Computed values

compound & symmetry & system & theory & remark & result \\
\hline
reaction 2 NiCp(NO)(g) + 5 [Al(CH3)2Cl]2(g) + 25/2 H2(g) → Ni2Al3(s) + 2 AlCp(g) + 5 Al(CH3)Cl2(g) + 15 CH4(g) + 2 NH3(g) + 2 H2O(g) & - & - & ωB97M(2) with measured sublimation enthalpies and rev-vdW-DF2's formation energy of the solid & the same calculation in ωB97M-V missed its lab check & change in enthalpy on reaction, ΔH, at 298 K -8.49 eV \\
ordered Hf0.5Zr0.5O2 & Pc & H_i–Y_Zr complex, ordered phase of the alloy, minimum-energy defect configuration at each q & DD-r2SCAN & not checked against measurements & Ω_rel for q = -2 with E_F at the valence-band maximum 9.3 Å^3; relaxation volume in charge state -2 with the Fermi level at the conduction band minimum 4.9 Å^3; rate of change of the formation energy with equibiaxial tensile strain in (001), charge -2, Fermi level at the top of the valence band -78 meV/%; formation energy strain slope, uniaxial tension ∥ [100], q = -2, E_F − E_VBM = 0 30 meV/% \\